rhombohedral ScAlN$_2$ (R-3m), neutral Sc vacancy, 28-atom cell; GGA-PBE; average displacement of first-nearest-neighbor atoms away from the defect site 0.086 Å; maximum atomic displacement in the host lattice 0.092 Å
Ta2PdSe6, Cl substituting for Se (site 3 of 3) in a sheet, 16.7% Cl; optB88-vdW (remark: doubtful); work function φ 4.93 eV
rhombohedral Co$_3$Pt$_3$Ni$_2$ (R3m); EAM (force field); C$_{44}$ 60.04 GPa
orthorhombic Au$_3$In (Pmmn); vdW-DF-cx; density of states within about 0.2 eV of the Fermi energy 0.312 states/eV per atom
Rb2PtCl4 (P4/mmm), Au substituting for Pt, 1 in 4; GGA-PBEsol; net spin magnetization integrated over the cell 0.999 μB; highest spin moment of any atom 0.401 μB
hexagonal ReRu$_3$(0001) (P6$_3$/mmc), 6.4 Å film; GGA-PBEsol; density of states within about 0.2 eV of the Fermi energy 0.769 states/eV per atom
rhombohedral InGaN$_2$(11-20) (R3m), 5.0 Å film; PET-MAD-S 1.6 (machine-learned potential); surface energy 1.57 J m⁻²
orthorhombic IrCo$_2$NiAl$_4$ (Pmmm); TPSS (remark: doubtful: it includes the strain energy of another functional's geometry); ΔE$_f$ -0.70 eV atom⁻¹
rhombohedral WTi$_4$C$_5$ (R-3m), S-on-C substitution (site 2 of 3), 5% S; r²SCAN; density of states within about 0.4 eV of the Fermi energy 0.273 states/eV per atom
tetragonal Mg$_2$SnSiN$_4$(1 0 0) (I-4), 11.8 Å film; GGA-PBE; calculated minimum direct band gap 0.251 eV
4H-SiC(10-10) (P6$_3$mc), 5.4 Å film, hydrogen-capped; GGA-PBE; E$_{vac}$ − E$_{CBM}$ 1.95 eV
hexagonal Ga$_3$PAs$_2$ (P6$_3$mc); PET-MAD-S 1.6 (machine-learned potential); ΔE$_f$ -0.45 eV atom⁻¹
tetragonal MoGeSi(1 1 0) (I4mm), 11.6 Å film; GGA-PBE; work function φ 4.19 eV
CdSnCl$_6$, neutral Cl-on-Sn antisite in a sheet, 32-atom cell; HSE; calculated largest energy gap near the Fermi level 1.293 eV; calculated E$_{gap}$ (HOMO-LUMO) 0.843 eV; net spin magnetization integrated over the cell 1 μB; highest spin moment of any atom 0.361 μB
rhombohedral TaS$_2$ (R-3m), two-dimensional structure, 1 layer; DFT-LDA (remark: doubtful: it includes the strain energy of another functional's geometry); ΔE$_f$ -1.13 eV atom⁻¹
zinc-blende CdS(1 1 0), 18.6 Å film; HSE06@PBE; calculated electronic band gap 2.25 eV; vs measured: bulk CdS (sphalerite, F-43m): band gap = 2.42 eV (298 K)
tetragonal Ta$_3$NbC$_4$(1 1 0) (P4/mmm), 11.2 Å film; GGA-PBE; density of states within about 0.2 eV of the Fermi energy 0.330 states/eV per atom
orthorhombic TiTaAl$_4$(0 1 0) (Amm2), 7.9 Å film; r²SCAN; work function φ 4.38 eV
tetragonal Ta$_2$Ga$_3$Ag$_3$ (P-4m2); GGA-PBEsol (remark: doubtful: it includes the strain energy of another functional's geometry); energy of mixing ΔE$_{mix}$ (reference states: TaGa$_3$ and TaAg$_3$, both in space group I4/mmm) 137.7 meV/atom
cubic Cr$_3$Si (Pm-3n), Ti-on-Cr substitution, 1 in 24; GGA-PBEsol; density of states within about 0.4 eV of the Fermi energy 0.659 states/eV per atom
In2PAs (P213), (001) surface, 7.4 Å film; r²SCAN (remark: doubtful: the cells may differ in a second way, such as a distortion that only some of them made, so their differences needn't come from the stated change); E$_{vac}$ − E$_{CBM}$ 3.87 eV
monoclinic Mo$_2$S$_3$Se (P2/m), two-dimensional structure, 1 layer; HSE06@PBE (remark: doubtful); IP 5.65 eV
monoclinic Mg$_2$BeCd$_2$Te$_5$ (Cm), Sb-on-Te substitution (site 3 of 5), 1 in 15; GGA-PBEsol (remark: doubtful: it includes the strain energy of another functional's geometry); energy of substitution 2.05 eV
trigonal Na$_2$PdC$_2$ (P-3m1), Ir-on-Pd substitution, 1 in 6; HSE; calculated E$_{gap}$ (HOMO-LUMO) 0.395 eV
MgTe, (11-20) film, about 9 Å thick, with Se for the outermost Te; PW91; E$_{vac}$ − E$_{CBM}$ 3.32 eV
SnPt$_2$S$_2$Se$_4$, two-dimensional structure; LAK; IP 6.36 eV
CaSrO4 (I422), (100) surface, 12.1 Å film; PET-OMAD-S (machine-learned potential); surface energy 0.99 J m⁻²
monoclinic SnGeSb$_4$Te$_8$ (P2/m); r²SCAN (remark: doubtful: the gap is so narrow that the bands may be inverted); average electron effective mass 0.07 m_e
Cu (Fm-3m), Pt substituting for Cu, 1 in 27; r2SCAN+rVV10; density of states within about 0.4 eV of the Fermi energy 0.266 states/eV per atom
cubic SrF2 (Fm-3m); GGA-PBE (remark: doubtful: it includes the strain energy of another functional's geometry); ΔE$_f$ -3.93 eV atom⁻¹; vs measured: formation enthalpy = -289 kcal/mol (298 K)
cubic Ti(1 1 0) (Fm-3m), 22.9 Å film; GGA-PBE; density of states within about 0.2 eV of the Fermi energy 1.597 states/eV per atom
CdI2-type HfS$_2$; PET-OMat-S+D3(BJ) (machine-learned potential); bulk modulus 42 GPa; vs measured: bulk modulus = 31.9 GPa